DFT results

Al6O (R-3m) by GGA-PBEsol => volume 21.5 Å³ per atom
TaMoW₂ (Pmmm, no. 47) by SCAN => volume 16.0 Å³ per atom
ordered Sn₀.₅Ge₀.₅ (P6₃/mmc, no. 194) by GFN1-xTB (tight binding) => volume 21.3 Å³ per atom
W2CoNi (Pmmm), +1.5% biaxial strain in the (001) plane by SevenNet-0 (machine-learned potential) => volume 13.5 Å³ per atom
TiMoCo2 (Fm-3m) by revPBE => volume 13.7 Å³ per atom
NaAlTe2 (I4/mcm) by SCAN => volume 29.0 Å³ per atom
Ge4Si3 (R3m), -2.4% biaxial strain in the (0001) plane by GGA-PBE => volume 21.5 Å³ per atom
Fe₃Co₄Pt (Cmmm, no. 65), uniaxial [001] strain of +1.2% by MACE-MPA-0 (machine-learned potential) => volume 12.2 Å³ per atom